DFT results

amorphous SiO₂ slab bearing 4.1 OH per square nanometer of surface, band of the bend of OH bonded to Si (mixed with the Si-O stretch of OH bonded to Si; the higher in wavenumber of 2 such; 2 modes per cell) at the reacting site before the step O-H* + O-MoCl4* → (O)2MoCl3* + HCl (earlier: MoCl5 binds at O-H and loses Cl as HCl), simulation cell of 1.5 nm² by r2SCAN+rVV10 (remark: one small patch, and a learned potential made the glass) → relative contribution of the named vibration to the band 60 %
hydroxylated α-Al₂O₃(0001) surface with 15.3 bridging OH groups per nm², band of the bend of OH bonded to two Al (mixed with the rock of CH3 bonded to Si; the lower in wavenumber of 2 such; 2 modes per cell) at the reacting site after the step O-H* + SiMe2(NMe2)2 → O-SiMe2(NMe2)* + HNMe2, simulation cell of 1.4 nm² by r2SCAN+rVV10 (remark: the product may have lower forms; less sure, as it couples to atoms that were held) → relative contribution of the named vibration to the band 62 %
hydroxylated monoclinic HfO2(-111), with 2.3 terminal OH and 2.3 bridging OH per nm², band of the skeletal bend at CH bonded to two C (mixed with the skeletal bend at C bonded to two C and N; the 2nd highest in wavenumber of 3 such; 2 modes per cell) at the reacting site after the step OH* + aniline → NHPh* + H2O, 1.3 nm² cell by r2SCAN+rVV10 (remark: the product may have lower forms) → relative contribution of the named vibration to the band 38 %
otherwise hydrogen-terminated Si(110) surface, band of the Si-Si stretch of SiH3 bonded to Si (mixed with the motion of the slab's own bonds; one mode per cell) at the reacting site after the step SiH4(g) → SiH3* + H* (at two bonded surface atoms (bare Si and bare Si)), simulation cell of 1.3 nm² by r2SCAN+rVV10 (remark: the product may have lower forms; less sure, as it couples to atoms that were held) → relative contribution of the named vibration to the band 71 %
AlN(0001) with 0.75 ML NH₂ and 0.25 ML NH₃ on the top-layer Al atoms, band of the rock of NH2 bonded to Al (the 3rd highest in wavenumber of 3 such; 2 modes per cell), simulation cell of 1.0 nm² by r2SCAN+rVV10 (remark: the slab has an unscreened polarization field) → relative contribution of the named vibration to the band 65 %
β-Si3N4(0001) with 6.0 NH2 and 6.0 NH per nm², band of the Si-N stretch of NH2 bonded to Si (mixed with the motion of the slab's own bonds; one mode per cell) at the reacting site after the step N-MoF5* + NH3 → N-MoF4(NH2)* + HF (earlier: MoF6 binds at N-H and loses F as HF; one surface proton had also moved), 1.5 nm² cell by r2SCAN+rVV10 (remark: the product may have lower forms; less sure, as it couples to atoms that were held) → relative contribution of the named vibration to the band 69 %